Simulation summary

Q: What does r²SCAN+rVV10 give for K$_{2}$Zn$_{21}$Se$_{22}$ in P1?
A: The shear modulus of elasticity is 28 GPa and the modulus of elasticity is 71 GPa.

Task: estimate the GGA-PBEsol result for Rh$_{3}$In$_{5}$AlTe in Fmm2.
Answer: shear modulus of elasticity 47 GPa and modulus of elasticity 122 GPa

Q: What does r2SCAN meta-GGA give for Ir10Pt2Au16Be10Cd2Al5 in I4/m?
A: The shear modulus of elasticity is 58 GPa and the modulus of elasticity is 158 GPa.

Q: What does r2SCAN meta-GGA give for Li5ScS4 in Pmmn?
A: The shear modulus of elasticity is 19 GPa and the modulus of elasticity is 49 GPa.

Q: What does r2SCAN meta-GGA give for LaSc2O4 in Cmcm?
A: The shear modulus of elasticity is 88 GPa and the modulus of elasticity is 225 GPa.

Task: estimate the r²SCAN+rVV10 result for Hf2HS in P4/nmm.
Answer: shear modulus of elasticity 87 GPa and modulus of elasticity 212 GPa

Task: estimate the r2SCAN meta-GGA result for LaTh2Ru3 in P2/c.
Answer: shear modulus of elasticity 27 GPa and modulus of elasticity 75 GPa

Q: What does r²SCAN+rVV10 give for CsOH·3H$_{2}$O in P2$_{1}$/c?
A: The shear modulus of elasticity is 5 GPa and the modulus of elasticity is 14 GPa.